With harmonic transition-state theory on RPBE//rev-vdW-DF2, we obtain for the elementary step SiH2F2* + * → SiHF2* + H* on Ir(211) (remark: it probably has a faster way to split; the saddle is mainly another motion than the bond's breaking) a log10 of the backward rate constant in s⁻¹ (300 °C, per site at unit coverages) of -1.9 and a log10 of the reaction probability per collision from the gas (300 °C) of -4.4. Calculations on the surface step TiH(CH3)Cl2* + H* → Ti(CH3)Cl2* + H2* on γ-TiAl(110) terminated by Al with harmonic transition-state theory on r2SCAN+rVV10//rev-vdW-DF2 (remark: the same calculation in rev-vdW-DF2 missed its lab check on barriers; the energy of spin polarization is rev-vdW-DF2's; the saddle is only one stage's, and another may be higher; DFT didn't follow the whole path; the slab's lower magnetic state isn't used) yield a log10 of the backward rate constant in s⁻¹ (300 °C, per site at unit coverages) of 6.7.